formula	space group	case	method	result
K2Tl3InI6	C2	-	r2SCAN+SOC	calculated direct band gap 2.400 eV
PtCoO₂ delafossite	-	+3% shear deformation between [1-100] and [11-20]	r2SCAN+SOC	DOS within ~0.2 eV of E_F 0.113 states/eV per atom; strain energy 3.078 meV per atom; tangential stress 3.266 GPa